Calculated properties

- TlTmTe2 (R-3m), (01-12) surface, ending in Te over TlTm, from the bulk band edges: r²SCAN+rVV10 (remark: 4f levels left out) electron affinity χ 4.0 eV
- Ba3Cr2WO9 (P63/mmc), (11-20) surface, ending in 2 O over O, from the bulk band edges: r²SCAN+U electron affinity χ 3.0 eV
- BaCuSe₄Ta (P2₁/m, no. 11), (102) surface plane, terminated by Se (out of 3 Se), with Cu, Ta, Ba, Se, 2 Se (out of 3 Se) and 3 Se beneath, from the bulk band edges: r²SCAN+rVV10 electron affinity χ 3.7 eV
- CdZnSe2 (P3m1), (10-10) surface, ending in ZnSe over CdSe, from the bulk band edges: r²SCAN+rVV10 electron affinity χ 4.8 eV
- Mg₂O₄Si (P-3m1, no. 164), (10-10) surface plane, SiO-terminated, with 2 O beneath, from the bulk band edges: HSE06 hybrid DFT electron affinity χ 2.5 eV
- B₂ClLaO₄ (P-1, no. 2), (010) surface plane, Cl-terminated, with La, O and O beneath, from the bulk band edges: HSE06 hybrid DFT electron affinity χ 1.6 eV
- HfTi2Ni4Sb4 (I-42m), (001) surface, ending in half a plane of Ni over Sb, from the bulk band edges: r2SCAN meta-GGA electron affinity χ 3.7 eV
- La₂O₉Si₃ (C2/m, no. 12), (11-2) surface plane, O-terminated, with O and 2 O beneath, from the bulk band edges: r2SCAN meta-GGA electron affinity χ 2.1 eV
- CuKNd₂S₄ (Cmcm, no. 63), (001) surface plane, S-terminated, with Nd beneath, from the bulk band edges: r2SCAN meta-GGA (remark: 4f levels left out) electron affinity χ 4.1 eV
- CaIr₂P₂ (P3₂21, no. 154), (10-11) surface plane, Ir-terminated, with P beneath, from the bulk band edges: HSE06 hybrid DFT electron affinity χ 3.9 eV
- BaIn₂P₂ (P6₃/mmc, no. 194), (0001) surface plane, In-terminated, with P beneath, from the bulk band edges: r²SCAN+rVV10 electron affinity χ 3.9 eV
- Zr3SnO8 (P-43m), (100) surface, ending in 2 O over 2 Zr, from the bulk band edges: HSE06 hybrid DFT electron affinity χ 3.0 eV
- CdSiAsP (I212121), (001) surface, ending in half a plane of As over CdSi, from the bulk band edges: HSE06 hybrid DFT electron affinity χ 3.9 eV
- CuK₂NbS₄ (Fddd, no. 70), (001) surface plane, K-terminated, with 2 S beneath, from the bulk band edges: HSE06 hybrid DFT electron affinity χ 2.4 eV
- WN2 (Fd-3m), (111) surface, ending in half a plane of N over W, from the bulk band edges: HSE06 hybrid DFT electron affinity χ 5.1 eV
- CaGe₂O₇V (C2, no. 5), (001) surface plane, O-terminated, with O and CaV beneath, from the bulk band edges: r²SCAN+U electron affinity χ 4.5 eV
- O₄PSb (P2₁/m, no. 11), (001) surface plane, Sb-terminated, with 2 O beneath, from the bulk band edges: r²SCAN+rVV10 electron affinity χ 1.8 eV
- In2F3 (C2/m), (20-1) surface, ending in F over In, from the bulk band edges: HSE06 hybrid DFT electron affinity χ 3.5 eV
- C16H26Cu2N4O12 (P-1), (001) surface, ending in H over H, H, C, O, HO (out of H2O) and C2H, from the bulk band edges: HSE06 hybrid DFT electron affinity χ 3.5 eV
- gugiaite (BeCa₂O₇Si₂), (101) surface plane, O-terminated, with Ca, 2 O, Si and BeO beneath, from the bulk band edges: r2SCAN meta-GGA electron affinity χ 1.0 eV
- KTb2CuS4 (Cmcm), (001) surface, ending in S over Tb, from the bulk band edges: HSE06 hybrid DFT (remark: 4f levels left out) electron affinity χ 3.8 eV
- AsCd₂P₃Si₂ (C2, no. 5), (001) surface plane, terminated by half a plane of As, with Cd beneath, from the bulk band edges: r2SCAN meta-GGA electron affinity χ 3.4 eV
- alpha-O₇Si₂Y₂, (01-1) surface plane, O-terminated, with YO beneath, from the bulk band edges: HSE06 hybrid DFT electron affinity χ 1.0 eV
- Na₂NiO₂Rb (I4/mmm, no. 139), (101) surface plane, terminated by half a plane of Rb, with Na beneath, from the bulk band edges: r2SCAN meta-GGA (remark: The ionisation energy lies outside the usual range, so it may be wrong) electron affinity χ 0.2 eV